First-principles data

compound, symmetry, system, functional, remark, result
gaseous SF5Cl, -, name: chloropentafluorosulfur, PBE0-D3(BJ)//ωB97X-D3(BJ), not checked against measurements, vertical ionization energy 12.59 eV; vertical electron affinity 0.87 eV; anion vertical detachment energy 4.36 eV
SiHI3 adsorbed on Ni-terminated δ-Ni2Si(100) (axes b < a < c), -, -, rev-vdW-DF2, "this method missed its lab check; some starts fell apart, so it may be short-lived", "adsorption energy (negative if bound) -2.43 eV; formation energy (against HI(g), SiH4(g) and H2(g)) -4.44 eV"
"ZrO2:(Lu,Nb) in the polar Pca2₁ phase, on 3.12% and 3.12% of cation sites respectively", -, "stress-free, Zr30LuNbO64 SQS supercell, one configuration", r²SCAN, -, mean static permittivity (at fixed strain) 26.2; static permittivity along the long axis a (at fixed strain) 22.2; static permittivity along b (at fixed strain) 28.5; static permittivity along the polar axis c (at fixed strain) 28.0
a-InGaZnO4, -, "O atom (bonded to 2 Ga and 1 Zn; 3.86 Å from the defect) at interstitial H (charge +1; as a hydroxyl; nearest metals Zn at 2.4 Å, Zn at 2.5 Å, Zn at 2.5 Å, In at 2.7 Å and Ga at 2.9 Å)", LAK on r²SCAN geometries, such values missed their lab check; a learned potential made the glass, quadrupole coupling C_Q of ¹⁷O 4.54 MHz
amorphous oxide with a metal composition of In:Ga:Zn = 1:4:1, -, "O atom (bonded to 2 Ga and 1 Zn; 2.69 Å from the defect) at an O vacancy (charge +2; the missing O was bonded to 1 In and 2 Ga; nearest metals Ga at 1.7 Å, Ga at 2.1 Å, In at 2.8 Å, Zn at 3.0 Å and Ga at 3.4 Å)", r²SCAN, "not checked against measurements; a learned potential made the glass; without the cell's charged background, about 0.2 eV higher per unit of positive charge; with the core hole its sign may differ", initial-state O 1s binding-energy shift (relative to its element's mean in the defect-free film) 0.71 eV; initial-state O 1s binding-energy shift (relative to the same atom without the defect) -0.03 eV
AlN, -, "C interstitial (C_i), charge +1, spin 1/2, about Cs symmetry, nucleus: Al with 4 N at 1.86 to 1.90 Å, 4.46 Å from the atom with the most spin, mean of 2 alike", PBEsol on HSE06 geometries, the isotropic part lacks core polarization, isotropic ²⁷Al hyperfine coupling a 8.48 MHz; axial ²⁷Al hyperfine coupling b (A∥ = a + 2b) 0.60 MHz
bare W(110), -, "surface W atom (bonded to 10 W, and to O and N of the adsorbate; 0.1 Å above the adsorbate-free surface's top heavy atom) beside intact adsorbed NO, coverage 0.88 per nm²", PBEsol ΔSCF on r²SCAN+rVV10 geometries, "its lab check passed, but had no case like this; at best metastable, as a reacted form is lower", "core-level W 4f7/2 binding energy (from the Fermi level, calibrated to one measured line) 31.65 eV; core-level W 4f7/2 binding-energy shift (relative to the substrate's own line) 0.25 eV"
(101) surface of α-cristobalite SiO2 with 4.9 Si–H bonds per nm², -, "reaction Si-H* + BuSH → Si-SBu* + H2 (BuSH = butanethiol), 1.63 nm² surface unit cell, gas-phase pressure of 10 Pa", transition-state theory on r²SCAN+rVV10, this method missed its lab check on sticking probabilities, "log10 of the net rate per site in s⁻¹, ignoring competing reactions (150 °C) -19.1; log10 of the net rate per site in s⁻¹, ignoring competing reactions (250 °C) -15.6; log10 of the net rate per site in s⁻¹, ignoring competing reactions (350 °C) -13.2; log10 of the net rate per site in s⁻¹, ignoring competing reactions (450 °C) -11.5"
transition state of the gas-phase ligand exchange Ru(C2H5)Cp(CO)2 + Al(CH3)3 → Ru(CH3)Cp(CO)2 + Al(C2H5)(CH3)2, -, "singlet pathway, elementary step 1 of 2", ωB97X-D3(BJ), -, magnitude of the imaginary frequency 151 cm-1; Ru-Al distance (additional bond between the two reactants) 2.70 Å; Ru-Al Mayer bond order (additional bond between the two reactants) 0.20; total Hirshfeld charge on the first reactant's atoms 0.22 e
aqueous cleavage of the Si-H bond of Si(OSiH3)(SiH3)2-H (a cluster model of silicon's native oxide) by F⁻, -, "3 additional explicit water molecules, 1 M etchant, associative mechanism", ωB97M-V/SMD//B3LYP-D4, this method missed its lab check, gas-phase electronic part of the Gibbs energy barrier at 25 °C -33.5 kJ/mol; continuum solvation part of the Gibbs energy barrier at 25 °C 63.0 kJ/mol; zero-point part of the Gibbs energy barrier at 25 °C -1.1 kJ/mol; thermal enthalpy part of the Gibbs energy barrier at 25 °C -3.1 kJ/mol; entropic (-TΔS) part of the Gibbs energy barrier at 25 °C 63.2 kJ/mol
MoO3(C6H4NO2)(OH)²⁻ ion in water solution, -, "distorted octahedral, singlet, ligand bound by 1 carboxyl O and 1 ring N; ligand, in any protonation state: picolinate", B3LYP-D4/C-PCM with no outer waters, -, highest harmonic wavenumber 3824 cm-1
tetragonal MoSi2, I4/mmm, "freestanding [110]-oriented nanowire, 0.58 nm in diameter,, 9-atom Mo3Si6 repeat unit", r²SCAN, partly reconstructed from the ideal cut, "density of states at the Fermi level (broadened, with the Fermi level inside its gap) 0.0111 states/(eV atom)"
tetragonal ordered Ge0.25Si0.75, P-4m2, "Co at the Ge position (Co_Ge), alloy with an ordered atomic arrangement", r²SCAN with HSE06 band edges, less sure for a partly filled d or f shell; this method missed its lab check, transition level above valence band (+1/0) 0.22 eV; transition level below conduction band (+1/0) 0.71 eV; transition level above valence band (0/-1) 0.66 eV; transition level below conduction band (0/-1) 0.26 eV
pristine ruthenium (0001) substrate, -, "Zn atom (bonded to 3 Ru of the surface) of the adsorbed product of the step ZnEt* → Zn* + Et* (earlier: ZnEt2 dissociates at its bond to Et), adsorbed at an areal density of 0.99/nm²", r²SCAN ΔSCF on r²SCAN+rVV10 geometries, "its lab check passed, but had no case like this; its calibration, in a metal, may not carry over; the product may have lower forms", "core-level Zn 2p3/2 binding energy (from the Fermi level, calibrated to one measured line) 1021.19 eV"
amorphous oxide with a metal composition of In:Ga:Zn = 2:3:1, -, "O atom (bonded to 1 In, 2 Ga and 1 Zn; 3.45 Å from the defect) at interstitial H (charge -1; as H on metal; nearest metals Ga at 1.6 Å, In at 2.2 Å, Ga at 3.0 Å, Zn at 3.0 Å and Ga at 3.3 Å)", r²SCAN, such values missed their lab check; a learned potential made the glass; usually not the lowest form at this charge; includes a lasting rearrangement of the glass, quadrupole coupling C_Q of ¹⁷O 4.17 MHz; field-gradient asymmetry η 0.70
reaction Ti(CH3)* + H* → Ti* + CH4* on Al-terminated γ-TiAl(110), -, -, harmonic transition-state theory on RPBE//rev-vdW-DF2, "may include the slab's own magnetism; the saddle is only one stage's, and another may be higher; DFT didn't follow the whole path", "log10 of the forward rate constant in s⁻¹ (200 °C, per site at unit coverages) 6.2; log10 of the forward rate constant in s⁻¹ (300 °C, per site at unit coverages) 7.5; log10 of the forward rate constant in s⁻¹ (400 °C, per site at unit coverages) 8.5"